Formula  System  Method  Remark  Result
otherwise bare Si(001)-2×1 with one C atom paired with the first atom in its dimer  reaction H* + H* → H2(g) (recombinative desorption) at neighbouring atoms of two dimers in one row (Si-H and Si-H), slab model with a 2.36 nm² lateral cell  r2SCAN+rVV10  -  transition-state interatomic distance of the H–H bond made in the reaction 0.94 Å; transition-state interatomic distance of the Si–H bond broken in the reaction, smaller of two values 1.89 Å; transition-state interatomic distance of the Si–H bond broken in the reaction, larger of two values 1.95 Å; lower bound on the imaginary vibrational wavenumber of the transition state 539 cm^-1
a Ge dangling bond (backed by three Ge) with added H near the interface of HfO2 on Ge(001)  0.4 Å into the Ge from interface 1, the upper (001) face of Ge against HfO2  HSE06  one site in one model; shallow levels aren't counted; a lower structure may be missing  charge state of lowest formation energy over the whole Ge band gap 0.00 e
am-InGaZnO4 with a surface OH concentration of 6.9 per nm²  In atom (in C5H8InO3; bonded to 3 O, and to 2 O of the surface) of the adsorbed product of the step O-In(acac)2* + H2O → O-In(OH)(acac)* + Hacac (earlier: In(acac)3 binds at O-H and loses acac as Hacac), areal coverage of 0.86 per square nanometer  r2SCAN ΔSCF on r2SCAN+rVV10 geometries  its lab check passed, but had no case like this; one small patch, and a learned potential made the glass; the surface is metastable, as it has a lower form; its calibration, in a metal, may not carry over; the product may have lower forms  In 3d5/2 core ionization energy (relative to the vacuum level of the surface with no adsorbate, calibrated using one experimental peak) 449.63 eV
the gas-phase dissociative electron attachment e⁻ + NiCl(NH2) → NiCl⁻ + NH2  -  CCSD(T)//ωB97X-D3(BJ)  not checked against measurements; a ground state's spin is unsure  thermochemical reaction threshold ΔE(0 K) 1.89 eV
pair of neutral Sc and Cu atoms in vacuum  lowest electronic state obtained, classical binary collision, repulsive part of the potential only, energy in the centre-of-mass frame  scalar-relativistic MP2  not checked against measurements; less sure, as one determinant describes the pair poorly  momentum-transfer cross section at 100 eV 3.18 Å²; momentum-transfer cross section at 300 eV 1.91 Å²; momentum-transfer cross section at 1000 eV 1.02 Å²; momentum-transfer cross section at 3000 eV 0.520 Å²
Ge(100)-(2×1), with one OH and one H on each dimer, and every OH on the same side of the row  reaction O-H* + SiH3(NiPr2) → O-SiH3* + HNiPr2 (first ligand exchange), 1.28 nm² cell  transition-state theory on ωB97M-V//r2SCAN+rVV10  r2SCAN+rVV10 missed its lab check on barriers; a higher saddle may lie on the way  log10 k_ads→TS (k in s⁻¹) at 100 °C 3.8; log10 k_ads→TS (k in s⁻¹) at 200 °C 5.5; log10 k_ads→TS (k in s⁻¹) at 300 °C 6.7; log10 k_ads→TS (k in s⁻¹) at 400 °C 7.4
Zn_Hf defect near the interface between amorphous HfO2 and the amorphous InGaZn4O7 beneath it  interface 1, depth 1.0 Å into a-HfO2, 5 oxygen neighbors  HSE06  one site in one model  net spin moment, q = +2 0.00 Bohr magnetons; nearest-neighbor distance of the Zn atom, to O, charge state +2 1.924 Å; q_IAO(Zn), charge state +2 1.48 e
P42/nmc-phase HfO2 with 6.25% Ce on the cation sublattice, dopants filling neighbouring cation planes one by one, the planes normal to the c axis of the polar phase  relaxed lattice, Hf30Ce2O64 simulation cell  r2SCAN+rVV10  -  unit-cell volume per cation site 33.40 Å³
Lu-doped tetragonal (P42/nmc) ZrO2 with Lu on 6.25% of cation sites and compensating vacancies on 1.56% of O sites  lattice-matched to the polar phase's (111) plane under -2% biaxial strain, own minimum-energy orientation, cation disorder from a single Zr30Lu2O63 SQS  r2SCAN+rVV10  -  mean Bader charge on Lu atoms 2.24 e; mean Bader charge on Zr atoms 2.69 e; mean Bader charge on O atoms -1.35 e
pair of neutral Mg and Rh atoms in vacuum  lowest-energy state found, with respect to the isolated atoms  scalar-relativistic ωB97M-V  not checked against measurements  interaction energy at a separation of 1.8 Å 1.122 eV; interaction energy at a separation of 2 Å -0.665 eV; interaction energy at a separation of 2.2 Å -1.303 eV
a free-standing (-101) film of 8 cation layers cut from monoclinic (P21/c) HfO2  with 3 × (O added as a peroxide) on each face per 35 Å² cell  r2SCAN+rVV10  not checked against measurements  avg. cation Bader charge, cation layer no. 1 from surface, avg. of both faces 2.62 e; avg. cation Bader charge, cation layer no. 2 from surface, avg. of both faces 2.65 e; avg. cation Bader charge, cation layer no. 3 from surface, avg. of both faces 2.65 e; avg. cation Bader charge, cation layer no. 4 from surface, avg. of both faces 2.65 e
single-layer MoS2 with 2.9 adsorbed O atoms per nm²  reaction 1/2 O2(g) → O(surface), periodic surface cell, 1.40 nm² in area  r2SCAN+rVV10  not checked against measurements; this coverage is unstable against its neighbours, or a lower structure was missed  mean energy of reaction for building up this coverage from zero -0.52 eV; coverage-averaged reaction energy, 0.7 nm⁻² → this coverage -0.51 eV
adsorbate-free Co(0001)  surface Co atom (bonded to 9 Co, and to 2 F of the adsorbate; 0.1 Å above the adsorbate-free surface's top heavy atom) beside reacted F2 (split into 2 × F (on Co)), areal coverage of 1.19 per square nanometer  r2SCAN+rVV10  other products may be lower  smallest bonded Co–Co distance 2.44 Å; largest bonded Co–Co distance 2.60 Å; substrate–adsorbate bond distance d(Co–F) 2.06 Å
4H-SiC (P63mc) with Ge on 2.78% of the Si sites (1.3×10²¹ cm⁻³)  periodic array of neutral dopants, site beside 4 C (hexagonal), at the undoped r2SCAN lattice, site symmetry 3m, no spin-orbit coupling  r²SCAN  the same calculation in HSE06 missed its lab check; another form is close in energy, and other methods may prefer it  calculated change in Eg with doping (host-like valence edge to host-like conduction edge) 0.013 eV
aqueous-phase scission of the indium–oxygen bond in In(OH)F(H2O)-OIn(OH)2(H2O) (a molecular model for In2O3) by H2O2 (whose oxygen–oxygen bond stays intact)  extra explicit waters: 3, etchant: 1 M, path: new group binds to the metal first  PBE0-D3(BJ)/SMD//B3LYP-D4  this method missed its lab check; includes the metal's uptake of water; the metal may hold too few waters; forms with a further bridge, which can be much lower, were left out  ΔG(separated reactants → reactant complex) at 25 °C -37.0 kJ mol⁻¹; Gibbs free energy of the first transition state (In-O bond formation) relative to the separated reactants at 25 °C -10.7 kJ mol⁻¹; Gibbs free energy of the first intermediate (bond intact, new non-water ligand on the metal) relative to the separated reactants at 25 °C -33.4 kJ mol⁻¹; ΔG(IM2) relative to isolated reactants (bond unbroken, new metal-bound group other than H₂O, T = 25 °C) -43.5 kJ mol⁻¹; ΔG(TS3, In–O cleavage + H transfer) vs. separated reactants at 25 °C 0.9 kJ mol⁻¹; Gibbs free energy of the product complex relative to the separated reactants at 25 °C -17.8 kJ mol⁻¹
gas-phase insertion reaction of SiCl2 with SiH2Cl2 giving SiHCl2SiHCl2  -  ωB97X-D3(BJ)  -  internuclear distance R(Si-H) of the ruptured bond in the reaction product 3.21 Å; Si–H Mayer bond order in the product (broken bond) 0.00; Si-Si distance (new bond in the product) 2.32 Å; Si-Si Mayer bond order (new bond in the product) 0.90; newly formed Si–H bond distance in the product 1.48 Å; Mayer bond order (MBO) of the newly formed Si–H bond in the product 0.94
gas-phase ion-pair formation e⁻ + Ru(cod)(CO)2 → Ru(CO)2⁻ + cod⁺ + e⁻  cod: 1,5-cyclooctadiene  r2SCAN-D4//ωB97X-D3(BJ)  not checked against measurements  thermochemical reaction threshold ΔE(0 K) 9.63 eV
amorphous Si3N4 with 4.3 NH2 and 4.3 NH per nm²  tricarbonyl(trimethylenemethane)ruthenium adsorbed on a full inhibitor layer of butyltrihydroxysilane (bound by Si(nBu)(OH)3 + NH2* → SiC4H11O3* + NH3; 3.4 per nm²), 1.16 nm² cell, gas at 10 Pa  transition-state theory on HSE06-D3(BJ)//r2SCAN+rVV10  not checked against measurements; one patch of a glass that a learned potential made; the slab has a lower form; with estimated vibrations  log10 of the fractional coverage of physisorbed or chemisorbed intact molecules in equilibrium with the gas at 250 °C, not counting reactions -9.3
reaction CH3NCH* → CH3NC* + H* on Ru/Si-terminated CsCl-type RuSi(110)  -  r2SCAN+rVV10//rev-vdW-DF2  the same calculation in rev-vdW-DF2 missed its lab check  activation barrier relative to the adsorbed reactant 0.90 eV
In-Zn-O in the amorphous phase (In:Zn at. ratio 1:3)  O atom (neighbours Zn at 1.90 Å (which has 4 O), Zn at 1.92 Å (3 O), Zn at 2.13 Å (5 O), Zn at 2.16 Å (5 O); 3.42 Å from the defect) at an O vacancy (charge +1; the missing O was bonded to 1 In and 3 Zn; nearest metals Zn at 1.8 Å, Zn at 2.0 Å, Zn at 2.4 Å, In at 2.6 Å and Zn at 3.1 Å)  LAK on r2SCAN geometries  not checked against measurements; a learned potential made the glass; it may ionize in a larger cell; this form is never the stable one in HSE06  isotropic hyperfine interaction constant of the ¹⁷O nucleus -21.3 MHz; principal value of A(¹⁷O) with the smallest magnitude -14.4 MHz; intermediate-magnitude principal value of the ¹⁷O hyperfine tensor -14.5 MHz; ¹⁷O hyperfine tensor eigenvalue of greatest magnitude -34.8 MHz
c-BN  Ru in an interstitial position, growth conditions chosen to minimise the dopant's formation energy, Ru chemical potential 0 eV referenced to the element  r2SCAN with HSE06 band edges  a lower state may be missing; an unsure finite-size correction; not checked against measurements  formation energy E_f of the defect with charge +3 for a Fermi level at the top of the valence band 12.40 eV; formation energy E_f of the defect with charge +2 for a Fermi level at the top of the valence band 11.71 eV; defect formation enthalpy with the Fermi energy at midgap 17.50 eV
V_O + 2 H near the a-SiO2/a-InGaZnO4 interface  1.3 Å into the a-InGaZnO4 from interface 1  HISS  one site in one model; shallow levels aren't counted; the passivant doesn't stay bonded at the defect; includes a wider rearrangement of the stack  stable charge state q at EF = EV (amorphous InGaZnO4) 4 e; stable defect charge for the Fermi level at the bottom of the conduction band of amorphous InGaZnO4 2 e
gas-phase oxidative addition IrCp(CO) + H2O → IrHCp(OH)(CO)  -  ωB97X-D3(BJ)  -  internuclear distance R(O-H) of the ruptured bond in the reaction product 2.46 Å; O–H Mayer bond order in the product (broken bond) 0.00; newly formed Ir–O bond distance in the product 2.02 Å; Mayer bond order (MBO) of the newly formed Ir–O bond in the product 0.78; newly formed Ir–H bond distance in the product 1.58 Å; Mayer bond order (MBO) of the newly formed Ir–H bond in the product 0.88
surface obtained by adsorbing 6.8 HF per nm² on the bare (111) face of bixbyite-structured In2O3  periodic surface cell, 1.78 nm² in area  r2SCAN+rVV10  a rebuilt layer, which a real surface needn't reach  mean net atomic charge (Bader) before modification, surface O that gains 2 added H neighbors -1.24 e; ⟨q_Bader⟩ after modification, surface O coordinated by 2 added H -1.23 e; initial mean bond distance to back-bonded In neighbours, intact bonds, for surface O that takes up 2 added H 2.096 Å; mean interatomic distance along intact O–In back bonds in the modified surface, for surface O binding 2 added H 2.182 Å
polar orthorhombic (Pca21) ZrO2 with Ba on 3.12% of the cation sites and compensating vacancies on 1.56% of the O sites  clamped to the polar phase's (111) plane at -2% biaxial strain, in its own lowest orientation, one quasi-random Zr31BaO63 cell  r2SCAN+rVV10  not checked against measurements  shortest pseudocubic lattice parameter 5.025 Å; intermediate pseudocubic lattice constant 5.070 Å; longest pseudocubic lattice constant 5.245 Å
5-atom Mn cluster on TiN(111) terminated by a complete NH layer at the positions of the next N layer  most stable configuration found, no reaction with the surface  RPBE  the same calculation in r2SCAN+rVV10 missed its lab check; a larger cell may hold a lower, longer shape; rests on an intact structure that is metastable against reacting with the surface; an idealized termination  energy released per atom when isolated adatoms aggregate into the cluster (positive if exothermic) 0.07 eV; reaction energy for cluster(N) → cluster(N−1) + isolated adatom, all adsorbed -0.38 eV; mean adsorption energy per atom relative to free atoms (positive = exothermic) 1.62 eV; binding energy relative to separate adsorbed clusters of 3 and 2 atoms (positive if bound) -0.11 eV
fourth transition state in the aqueous cleavage of the Si-N bond of Si(NH2)3-NHSi(NH2)3 (a cluster model of silicon nitride) by HF with H3O⁺  3 further explicit waters, etchant at 1 mol/L, its parts already together, associative path; at this point: H transfer  ωB97M-V/SMD//B3LYP-D4  -  Wiberg bond order (WBO) of the silicon–nitrogen bond to the leaving group 0.64; IAO-derived charge of the silicon center 1.76 e; intrinsic atomic orbital (IAO) charge of the departing nitrogen -1.20 e
reaction Ru(CH2CHCHCH2)(PhEt)* → Ru(CH2CHCHCH2)* + PhEt* on Ru(0001)  PhEt: ethylbenzene  r2SCAN+rVV10//rev-vdW-DF2  the same calculation in rev-vdW-DF2 missed its lab check  activation barrier relative to the adsorbed reactant 0.10 eV; transition-state energy relative to the gas-phase reactant -3.81 eV
perovskite phase of LaLuO3  pseudomorphic (001) layer, equibiaxial strain +2%, crystal symmetry P21/m, pseudocubic axis convention a ≤ b  LDA  not checked against measurements  a-axis lattice constant 4.187 Å; cell parameter along the b axis 4.187 Å; cell parameter along the c axis 4.044 Å; cell volume per formula unit 70.85 Å³; mean angle subtended at a shared anion by adjacent octahedral cations 142.4 °; maximum deviation from 90° of the angles between lattice vectors 1.9 °
the aqueous reaction HF + Si(OH)3(OBF2) → BF3 + Si(OH)4  undissociated molecules at 1 mol/L in pure water, no explicit solvent  ωB97M-V/SMD//B3LYP-D4  ωB97M-V favors borates' fluorination far too much, to judge by measurements; the continuum hydrates HF too weakly  ΔG at 25 °C -12.2 kJ mol⁻¹; reaction electronic energy -4.2 kJ mol⁻¹
scission of SiClI* into SiCl* and I* on Si-terminated MnP-type RhSi(011) (cell axes ordered b < a < c)  -  r2SCAN+rVV10//rev-vdW-DF2  not checked against measurements  reaction energy at infinite separation of the adsorbed species 0.09 eV
gaseous MoCl5(OMe2)⁻  triplet, anion of: pentachloro(dimethyl ether)molybdenum  ωB97X-D3(BJ)  -  zero-point energy 2.428 eV